Within r²SCAN+rVV10 with PBEsol's Born charges and ε∞, the Ruddlesden–Popper (RP) compound Ba5Zr4O13 (stress-free, space group Ccce, the ideal Ruddlesden-Popper cell's axes a ≤ b, single domain at 0 K and fixed strain) (remark: its symmetry isn't settled) is found to have a static permittivity along a of 45.9, a static permittivity along b of 45.9 and a static permittivity along c of 30.4.

RbNbO3 perovskite (stress-free, space group Amm2, pseudocubic axes a ≤ b ≤ c, single domain at 0 K and fixed strain) was studied in r²SCAN+rVV10 with PBEsol's Born charges and ε∞ (remark: this method missed its lab check; the perovskite cell is probably only metastable; a very soft mode makes the permittivity uncertain along one axis; the soft mode is very sensitive to the pseudopotentials; the cell is polar, so this may be a frozen ferroelectric's response; one mode may be slightly unstable), where its static permittivity along a equals 1200, its static permittivity along b equals 15.9 and its static permittivity along c equals 15.9.